DFT results

non-crystalline Si3N4 with 4.3 surface NH2 and 4.3 surface NH per square nanometer, reaction [CH3O3S]* + HfCl4 → Cl* + [CH3O3S]HfCl3 at a full inhibitor layer of methanesulfonic acid (bound by MeSO3H + NH2* → CH3SO3* + NH3; 3.4 per nm²), supercell area of 1.16 nm²
functional: ωB97M-V//r2SCAN+rVV10
remark: not checked against measurements; from a constrained structure, not a true saddle; its edge-sharing tetrahedra may be unusually reactive; one patch of a glass that a learned potential made; the slab has a lower form
apparent barrier (transition state vs. separated reactants): 0.31 eV
activation barrier from the adsorbed state: 1.91 eV

B in place of one Mo atom 3.1 Å below the Si-terminated tetragonal MoSi2(112) surface, B relaxes off the site
functional: rev-vdW-DF2
remark: this method missed its lab check on pure metals; a host atom moved far off its site; metastable, as the impurity lies lower away from the site; reference state: metastable, as the impurity lies lower away from the site
energy change on moving the impurity to this site from an equivalent site 5.0 Å below the surface: -1.40 eV

gas-phase reaction InEt2(hmds) → InEt(hmds) + Et, hmds: bis(trimethylsilyl)amido
functional: ωB97M(2)//PBE0-D3(BJ)
remark: not checked against measurements
BDE_298: 245.9 kJ mol⁻¹

the gas-phase dissociative ionization e⁻ + SnFCl → SnCl⁺ + F + 2 e⁻
functional: PBE0-D3(BJ)//ωB97X-D3(BJ)
remark: not checked against measurements
reaction threshold energy from thermochemistry at 0 K: 12.15 eV

aqueous Ga(OH)2(H2O)-AsH2 + H3PO4 reaction (Ga–As cleavage, GaAs cluster model), no further explicit waters, etchant at 1 mol/L, a path on which the metal first binds the new group
functional: ωB97M-V/SMD//B3LYP-D4
remark: this method missed its lab check; includes the metal's uptake of water; the metal may hold too few waters
reactant-complex free energy at 25 °C, referenced to the free reactants: -30.8 kJ mol⁻¹
activation free energy from the separated reactants to the first transition state (Ga–O bond formation) at 25 °C: 0.1 kJ mol⁻¹
free-energy difference at 25 °C (first intermediate, with the bond intact and a non-water entering group attached to the metal, minus separated reactants): -48.4 kJ mol⁻¹
Gibbs free energy of TS2 (3 H transfers) relative to the separated reactants at 25 °C: 25.8 kJ mol⁻¹
second-intermediate free energy referenced to the free reactants (bond not yet broken, entering group other than water bonded to the metal, 25 °C): -21.5 kJ mol⁻¹
product-complex free energy at 25 °C, referenced to the free reactants: -20.1 kJ mol⁻¹

TiC (#225), Zn_{i} diffusion
functional: DFT-r2SCAN
QTAIM (Bader) net atomic charge of Zn at the saddle point: 0.43 e
μ(Zn) at the transition state: 0.0 μB
relaxation volume ΔV_rel at the transition state: 20.0 Å^3
shortest Zn–C separation in the transition-state geometry: 1.80 Å
shortest Zn–Ti separation in the transition-state geometry: 2.10 Å

a free-standing (111) film of 5 cation layers cut from polar orthorhombic (Pca21) HfO2, polar axis c, 1×2 cell, with 3 × (F⁻ added on the positive face and O replaced by F on the negative face) per 90 Å² cell
functional: one-shot HSE06 on r2SCAN+rVV10 orbitals and geometries
remark: not checked against measurements
relative energy of the parent bulk polymorph, referenced to bulk monoclinic P21/c: 71.9 meV per cation
IP − IP_bare (each from the bulk valence band edge and averaged over both faces): -0.40 eV

amorphous In-Ga-Zn-O (In:Ga:Zn = 2:2:1), O atom (bonded to 2 In and 1 Ga; 3.06 Å from the defect) at interstitial H (charge -1; as a hydroxyl; nearest metals Ga at 2.5 Å, In at 2.7 Å, Ga at 3.2 Å, In at 3.2 Å and Ga at 3.5 Å)
functional: HSE06 on r2SCAN geometries
remark: such values missed their lab check; a learned potential made the glass; it may ionize in a larger cell; metals trap two of the electrons, and in HSE06 such forms are almost never as stable as charge +1; includes a lasting rearrangement of the glass
¹⁷O quadrupolar coupling constant C_Q: 5.32 MHz

bare Si(100), with buckled dimers (p(2×2)), F atom (bonded to Si of the surface; one of 3 alike) of reacted ClF3 (split into Cl (on Si) and 3 × F (on Si)), coverage 0.85 per nm²
functional: PBEsol ΔSCF on r2SCAN+rVV10 geometries
remark: other products may be lower
binding energy Eb of the fluorine 1s level with respect to the vacuum level of the surface without adsorbates (calibrated to one measured line): 690.43 eV

wurtzite AlN co-doped with Ca (12.5% of cation sites) and Si (12.5% of cation sites), zero pressure, one Al36Ca6Si6N48 SQS
functional: DFT-r2SCAN
remark: the same calculation in r2SCAN+rVV10 missed its lab check
square of the thickness-mode electromechanical coupling factor kt: 6.2 %

H adsorbed on the Ru(0001) surface with 1.9 preadsorbed EtCp ligands per nm², A = 1.59 nm²
functional: RPBE//rev-vdW-DF2
remark: the same calculation in rev-vdW-DF2 missed its lab check on clean surfaces
ΔEf (vs. H2(g)): -0.44 eV

Ta(HBr)(NH2)Br* → Ta(NH2)Br* + HBr* on the N-terminated ε-TaN(10-11) surface
functional: harmonic transition-state theory on rev-vdW-DF2
remark: this method missed its lab check on barriers
base-10 logarithm of the forward reaction rate constant in s⁻¹ at 200 °C: 11.7
base-10 logarithm of the forward reaction rate constant in s⁻¹ at 300 °C: 11.8
base-10 logarithm of the forward reaction rate constant in s⁻¹ at 400 °C: 12.0
log10 of the reverse rate constant in s⁻¹ at 300 °C, per site at unit coverages: 7.7

InGaZnO4 (amorphous, bare surface), C atom (bonded to H, 2 C and Ru; one of 10 alike) of intact adsorbed RuCp2, at a coverage of 0.86/nm²
functional: r2SCAN+rVV10
remark: one small patch, and a learned potential made the glass; a bond of the surface opens
bonded C–H distance: 1.08 Å
shortest C–C bond: 1.42 Å
C-C bond length (max): 1.43 Å
bonded C–Ru distance: 2.21 Å
height relative to the topmost heavy atom of the surface before adsorption: 1.1 Å

atomic H on B-precovered Rh(111) (23.5 B/nm²), A = 1.57 nm²
functional: optB88-vdW//rev-vdW-DF2
remark: the same calculation in rev-vdW-DF2 missed its lab check on clean surfaces; the layer has a lower arrangement that the search missed; the search may have missed a lower arrangement of the layer; the clean surface's cell may differ in width
E_ads − E_ads(clean surface), positive if weaker: -0.18 eV

wurtzite ZnO co-doped with Na (8.33% of cation sites) and Y (8.33% of cation sites), zero pressure, one Zn40Na4Y4O48 SQS
functional: r2SCAN+rVV10
remark: not checked against measurements
vL along c at constant D: 5.85 km/s

amorphous In-Ga-Zn-O (In:Ga:Zn = 1:1:2), O atom (neighbours Ga at 1.81 Å (which has 4 O), In at 2.13 Å (5 O), In at 2.19 Å (5 O); 2.43 Å from the defect) at interstitial H (charge -1; as H on metal; nearest metals In at 1.8 Å, In at 2.0 Å, In at 2.9 Å, Zn at 3.0 Å and Zn at 3.0 Å)
functional: HSE06 on r2SCAN geometries
remark: such values missed their lab check; a learned potential made the glass; usually not the lowest form at this charge; includes a lasting rearrangement of the glass
¹⁷O quadrupolar coupling constant C_Q: 4.00 MHz
quadrupolar asymmetry parameter ηQ: 0.56